First-principles data

Task: estimate the HSE06 on r2SCAN+rVV10 geometries result for Sn-substituted Pca2₁ Hf0.5Zr0.5O2, 6.25% of cation sites (Hf15Zr15Sn2O64 SQS supercell, one configuration, matched to the polar phase's (001) plane at 0% biaxial strain, own lowest-energy orientation) (remark: not checked against measurements).
Answer: HOMO energy relative to the polar Pca2_1 film, anion-aligned 0.00 eV and ΔE_CBM vs polar Pca21 film (anion alignment) 0.00 eV